Simulation summary

PBEsol on rescaled r2SCAN geometries gives a free-standing (010) slab, 1.24 nm thick, of orthorhombic titanium disilicide in Fddd, No. 70 (shortest axis: a, longest axis: c, atomic layers: 18, termination: Si on both faces (cut 0.72 Å above the next Ti layer), top-face adsorbate: ordered N, coverage: 4.9 atoms/nm², temperature: 300 K, transport direction: [101̄]) (remark: not checked against measurements; partly reconstructed from the ideal cut) a ballistic conductance per width of 5.58 G₀/nm, a ballistic conductance per cross-sectional area of 0.351 ×10¹⁵ S/m², a ratio to the bulk's ballistic conductance per area of 0.600, a ratio to the bulk's conductivity (at the same constant relaxation time) of 0.422 and a ratio to the clean film's ballistic conductance (along the same crystal direction) of 0.762.
RPBE on rescaled r2SCAN geometries predicts that a free-standing 1.05 nm thick (10-11) film of Re in P63/mmc (10 atomic layers, both faces Re-terminated and cut 0.35 Å above the next layer, 300 K, current along [11-2-3]) (remark: not checked against measurements) has a ballistic conductance per width of 8.79 G₀/nm, a ballistic conductance per cross-sectional area of 0.641 ×10¹⁵ S/m², a ratio to the bulk's ballistic conductance per area of 0.465 and a ratio to the bulk's conductivity (at the same constant relaxation time) of 0.202.
PBEsol + non-self-consistent spin-orbit coupling on rescaled r2SCAN geometries gives a free-standing (112) slab, 1.13 nm thick, of tetragonal niobium arsenide in I4₁md, No. 109 (asymmetric slab of 10 atomic layers, ordered N adlayer of 3.2 atoms/nm² on the Nb-terminated top surface, T = 300 K, transport along [11̄0]) (remark: not checked against measurements; functionals differ widely on its moments) a ballistic conductance per width of 1.81 G₀/nm, a ballistic conductance per cross-sectional area of 0.125 ×10¹⁵ S/m², a ratio to the bulk's ballistic conductance per area of 2.39 and a ratio to the bulk's conductivity (at the same constant relaxation time) of 0.691.
RPBE on rescaled r2SCAN geometries predicts that a free-standing 1.11 nm thick (001) film of NiSi in Pnma (16 atomic layers, both faces Si-terminated and cut 0.59 Å above the next Ni layer, with 5.9 Cl atoms/nm² adsorbed in an ordered layer on the top face, 300 K, current along [010]) (remark: not checked against measurements) has a ballistic conductance per width (Fermi level shifted by -0.2 eV) of 7.73 G₀/nm, a ballistic conductance per width (Fermi level shifted by -0.1 eV) of 8.14 G₀/nm, a ballistic conductance per width (Fermi level shifted by +0.1 eV) of 7.72 G₀/nm and a ballistic conductance per width (Fermi level shifted by +0.2 eV) of 7.66 G₀/nm.
PBEsol + non-self-consistent spin-orbit coupling on rescaled r2SCAN geometries predicts that a free-standing (100) slab, 0.98 nm thick, of cubic triniobium aluminide in Pm3̄n, No. 223 (7 atomic planes, top and bottom surfaces both Al/Nb-terminated, 300 K, in-plane transport along the more conductive <100> direction) (remark: not checked against measurements; functionals differ widely on its moments) has a ballistic conductance per width (Fermi level shifted by -0.2 eV) of 5.41 G₀/nm, a ballistic conductance per width (Fermi level shifted by -0.1 eV) of 5.94 G₀/nm, a ballistic conductance per width (Fermi level shifted by +0.1 eV) of 4.79 G₀/nm and a ballistic conductance per width (Fermi level shifted by +0.2 eV) of 4.85 G₀/nm.
RPBE on rescaled r2SCAN geometries gives a free-standing (101) slab, 1.26 nm thick, of tetragonal Ru₂Al₃ in I4/mmm, No. 139 ([11̄1̄] transport at 300 K, 21-atomic-layer slab with two Al-terminated surfaces, each cleaved 0.58 Å above the underlying Al layer) (remark: not checked against measurements) a ballistic conductance per width (Fermi level shifted by -0.2 eV) of 4.91 G₀/nm, a ballistic conductance per width (Fermi level shifted by -0.1 eV) of 5.60 G₀/nm, a ballistic conductance per width (Fermi level shifted by +0.1 eV) of 4.84 G₀/nm and a ballistic conductance per width (Fermi level shifted by +0.2 eV) of 4.00 G₀/nm.
PBEsol + non-self-consistent spin-orbit coupling on rescaled r2SCAN geometries predicts that a free-standing 0.65 nm thick (0001) film of Os in P63/mmc (3 atomic layers, with 7.7 Cl atoms/nm² adsorbed in an ordered layer on the top face, 300 K, current along [1-100]) (remark: not checked against measurements; the adsorbed atoms are so close that they probably repel and overlap) has a ballistic conductance per width (Fermi level shifted by -0.2 eV) of 10.5 G₀/nm, a ballistic conductance per width (Fermi level shifted by -0.1 eV) of 10.0 G₀/nm, a ballistic conductance per width (Fermi level shifted by +0.1 eV) of 9.85 G₀/nm and a ballistic conductance per width (Fermi level shifted by +0.2 eV) of 9.87 G₀/nm.
PBEsol + non-self-consistent spin-orbit coupling on rescaled r2SCAN geometries predicts that a free-standing (0001) slab, 1.1 nm thick, of hexagonal niobium disilicide in P6₂22, No. 180 (5 atomic layers thick, [112̄0] transport direction, T = 300 K) (remark: not checked against measurements) has a ballistic conductance per width of 8.04 G₀/nm, a ballistic conductance per cross-sectional area of 0.570 ×10¹⁵ S/m², a ratio to the bulk's ballistic conductance per area of 1.58 and a ratio to the bulk's conductivity (at the same constant relaxation time) of 1.07.